DFT results

## cobalt disilicide in Fm$\bar{3}$m, 0.2 atomic percent excess silicon
PBEsol + transition-state theory with r2SCAN vibrations results
remark: the same calculation in r2SCAN missed its lab check on diffusion in compounds; the vibrations may not be converged with the k-points; a lower path may exist
log10[D$_{f}$.u. (cm² s⁻¹)] for net mass transport of complete formula units, not tracer diffusion, at 100 °C: -43.5
log10[D$_{f}$.u. (cm² s⁻¹)] for net mass transport of complete formula units, not tracer diffusion, at 300 °C: -29.7
log10[D$_{f}$.u. (cm² s⁻¹)] for net mass transport of complete formula units, not tracer diffusion, at 400 °C: -25.9